Q: What does PBEsol give for monoclinic Sc₃InGa₂N₆ (#10)?
A: The energy of mixing ΔE_mix (reference states: ScInN₂ and ScGaN₂, both in space group P2/m) is 29.05 meV per atom and the orientationally averaged effective hole mass (harmonic average) is 0.601 m_e.